formula, symmetry, functional, result
Mn2 S10 Sc7, "C2/m, #12", DFT-r2SCAN, average volume per atom 18.4 Å3/atom
C1 Ga3 Ta5, "P6_3/mcm, #193", DFT-r2SCAN, calculated energy gap 0.00 eV
Ag1 O5 Rb3 Sn1, "P-1, #2", r2SCAN+rVV10, net magnetic moment μ 0.00 μ_B/atom
Al1 H4 Na1, "I-4, #82", DFT-PBE, net magnetic moment μ 0.00 μ_B/atom
YNi2B3, I4/mmm, DFT-r2SCAN, formation energy from the elements -0.43 eV/atom
MnNiGa, P4/nmm, DFT-r2SCAN, formation energy from the elements -0.26 eV/atom
Ra2HgSe2, P4/nmm, HSEsol, average volume per atom 35.8 Å3/atom
F6 Pd1 Sr1, "R-3, #148", r2SCAN+rVV10, calculated minimum direct band gap 2.76 eV